Calculated properties

alpha-Al2O3 [R-3c], Ca on Al's site next to Cl on O's site, charge +2, spin 1, about C1 symmetry, nucleus: Ca with 7 O at 2.09 to 2.84 Å and 1 Cl at 2.50 Å, part of the defect, 4.04 Å from the atom with the most spin by r2SCAN on HSE06 geometries → ⁴³Ca nuclear quadrupole coupling constant -3.91 MHz, net spin within the atom's Voronoi cell 0.031 electrons
bixbyite yttrium oxide, (V_O + Ca_Y) complex, charge 0, spin 1/2, on the Y site with 6 O at a mean 2.28 Å, about C1 symmetry, nucleus: Ca with 5 O at 2.27 to 2.36 Å, part of the defect, 4.22 Å from the atom with the most spin by PBEsol on HSE06 geometries → ⁴³Ca nuclear quadrupole coupling constant -4.49 MHz, net spin within the atom's Voronoi cell 0.136 electrons
hexagonal gallium nitride, (Cd_Ga + Ca_Ga) complex, charge +1, spin 3/2, about C1 symmetry, nucleus: Ca with 4 N at 2.19 to 2.26 Å, part of the defect, 2.26 Å from the atom with the most spin by r2SCAN on HSE06 geometries (remark: a state with opposed spins is lower; the ground state is unsure) → ⁴³Ca nuclear quadrupole coupling constant -2.13 MHz, net spin within the atom's Voronoi cell 0.060 electrons